Calculated properties

Q: What does r2SCAN+rVV10 with HSE06 band edges give for Fm-3m PbS(100) on P-3m1 Ba5Ta4O15(0001) (remark: this method missed its lab check)?
A: The ΔEc (PbS relative to Ba₅Ta₄O₁₅) is -1.19 eV.

Task: estimate the r2SCAN+rVV10 with HSE06 band edges result for the orthorhombic Bi₂S₃(100)/orthorhombic Sb₂S₃(100) interface.
Answer: ΔEc (Bi₂S₃ relative to Sb₂S₃) -0.60 eV

Q: What does r2SCAN+rVV10 with HSE06 band edges give for the orthorhombic KCuO₂(110)/monoclinic Bi₂Se₃O₁₀(110) interface (remark: this method missed its lab check)?
A: The ΔEc (KCuO₂ relative to Bi₂Se₃O₁₀) is -0.41 eV.

Q: What does r2SCAN+rVV10 with HSE06 band edges give for the tetragonal PbTiO₃(210)/pyrite-type PtAs₂(100) interface (remark: this method missed its lab check)?
A: The ΔEc (PbTiO₃ relative to PtAs₂) is 0.66 eV.